First-principles data

Compound	Space group	Functional	Remark	Result
Ti3Nb3C4Si2	P3m1	DFT-LDA	-	calculated E_gap 0.00 eV
La3MnBr3	Pm-3m	PET-OMat-S (machine-learned potential)	not the ground state	ΔEf -1.14 eV atom⁻¹